Simulation summary

Ta8MoGa2Sn (Cccm) by DFT-r2SCAN → bulk modulus 194 GPa
NaLuO2 (#166) by DFT-r2SCAN → shear modulus 66 GPa, Young's modulus 162 GPa
Au3SbS3 (#161), temperature: 300 by Boltzmann equation in r²SCAN+rVV10 → mean lattice thermal conductivity at 300 K by the Boltzmann equation in r2SCAN 1.08 W/(m K), lattice thermal conductivity in its worst direction at 300 K by the Boltzmann equation in r2SCAN 0.93 W/(m K), ratio of the best direction's lattice thermal conductivity to the worst's at 300 K by the Boltzmann equation in r2SCAN 1.49, mean width of the phonons, as a share of their frequency, at 300 K by the Boltzmann equation in r2SCAN 1.55 %, share of the lattice thermal conductivity that is tunnelling between modes at 300 K by the Boltzmann equation in r2SCAN 8.49 %
Na3BiSe3 (#198), (100) surface plane by r²SCAN+rVV10 → ionization energy 5.01 eV
Pd4Cu2S (#123) by DFT-r2SCAN → shear modulus 43 GPa, Young's modulus 119 GPa
ZrO (zirconium(II) oxide) (#221) by DFT-r2SCAN → shear modulus 22 GPa, Young's modulus 63 GPa
Ta2WRe (#65) by DFT-r2SCAN → density 18.50 g/cm³, energy above competing phases 150 meV/atom, cohesive energy 7.98 eV/atom, states at Fermi level 0.39 per eV per atom
HfNiSi (#189) by DFT-r2SCAN (remark: without scattering by electrons; metallic, and in good metals electrons carry most of the heat; the lattice part leaves out scattering by electrons, so may be too high) → lattice thermal conductivity along a at 300 K by the Boltzmann equation in r2SCAN 5.73 W/(m K), lattice thermal conductivity along b at 300 K by the Boltzmann equation in r2SCAN 5.73 W/(m K), lattice thermal conductivity along c at 300 K by the Boltzmann equation in r2SCAN 12.58 W/(m K), mean lattice thermal conductivity with one isotope of each element at 300 K by the Boltzmann equation in r2SCAN 8.23 W/(m K), lattice thermal conductivity in its best direction at 300 K by the Boltzmann equation in r2SCAN 12.58 W/(m K)
CrO2 (I4/m) by DFT-r2SCAN → contrast of the reflectance between polarisations at 633 nm 4 points, redness a* less yellowness b* 9.0
Sc2O (#227) by DFT-r2SCAN → resistivity at 300 K of a square wire 8 nm wide in r2SCAN 96.3 μΩ cm
Bi2As (#74), (031) surface plane by r²SCAN+rVV10 → work function 4.35 eV
Ba2YBiO6 (#12), (001) surface plane by DFT-r2SCAN → surface energy 1.06 J/m2
Zn4CoS5 (#82), (120) surface plane by DFT-r2SCAN → surface energy 0.61 J/m2
Zn2(BF4)As (I-42d) by r²SCAN+rVV10 → energy of formation -2.07 eV/atom
Mn3Ta2O8 (#15) by r²SCAN+U → net moment 0.00 μB/atom
CaCu2SnO4 (#12) by DFT-r2SCAN → energy of formation -1.71 eV/atom
Mg6Sn2Sb (#164), (0001) surface plane by DFT-r2SCAN → work function 2.67 eV
CaAlTiN3 (#9), (010) surface plane by DFT-PBEsol → surface energy 1.61 J/m2
CoBeB (#189) by DFT-r2SCAN → bulk modulus 237 GPa
ZnGa2SiN4 (#82), temperature: 600, bands: hse06, doping: 21 by Boltzmann transport at a constant relaxation time (r²SCAN's bands fitted to HSE06's, with spin-orbit coupling) → peak power factor with electrons at 600 K for 10 fs 6.0 μW/(cm K²), peak power factor with electrons at 600 K for 10 fs along the best axis 6.3 μW/(cm K²), ratio of the best axis's peak power factor with electrons at 600 K to the worst axis's at that doping 1.2, Seebeck coefficient with 10²¹ holes per cm³ at 600 K from the bands alone 179 μV/K, conductivity mass with 10²¹ holes per cm³ at 600 K 1.46 mₑ, complexity factor with 10²¹ holes per cm³ at 600 K 4.5
Ba2Nb5V3O12 (Cmmm) by r²SCAN, from the Fermi surface → mean plasma frequency 2.75 eV
CsPaO3 (R-3), temperature: 300, mass of: Pa, mass: 180.9 by Boltzmann equation in the hybrid HSE06, with Pa's mass set to 180.9 → mean lattice thermal conductivity at 300 K by the Boltzmann equation in HSE06, with one element's mass changed 2.31 W/(m K), lattice thermal conductivity in its best direction at 300 K by the Boltzmann equation in HSE06, with one element's mass changed 3.04 W/(m K), lattice thermal conductivity in its worst direction at 300 K by the Boltzmann equation in HSE06, with one element's mass changed 0.86 W/(m K), ratio of the best direction's lattice thermal conductivity to the worst's at 300 K by the Boltzmann equation in HSE06, with one element's mass changed 3.54, mean lattice thermal conductivity with one isotope of each element at 300 K by the Boltzmann equation in HSE06, with one element's mass changed 2.31 W/(m K), mean width of the phonons, as a share of their frequency, at 300 K by the Boltzmann equation in HSE06, with one element's mass changed 2.70 %
MgSi2P2Cl2 (#166) by r²SCAN+rVV10, from the elastic constants → longitudinal sound speed of a polycrystal 5.14 km/s, shear sound speed of a polycrystal 3.04 km/s, Debye temperature from the elastic constants 300 K
Cs5RbO (Immm) by r²SCAN+rVV10 → density 2.44 g/cm³, energy above competing phases 23 meV/atom, cohesive energy 1.59 eV/atom, states at Fermi level 0.51 per eV per atom